Calculated properties

Compound  System  Functional  Remark  O 1s core-level binding energy shift relative to the O average in the defect-free film [eV]
a-InGaZnO₄ model prepared by cooling at 3 K/ps  O atom (neighbours In at 2.19 Å (which has 4 O), In at 2.20 Å (5 O), In at 2.22 Å (5 O), In at 2.30 Å (6 O); 2.65 Å from the defect) at an O vacancy holding one H (charge +1; as H on metal; the missing O was bonded to 2 In and 1 Zn; nearest metals Zn at 1.8 Å, In at 2.1 Å, In at 2.1 Å, Ga at 3.3 Å and Zn at 3.5 Å)  r²SCAN ΔSCF  not checked against measurements; a learned potential made the glass; without the cell's charged background, about 0.2 eV higher per unit of positive charge  0.09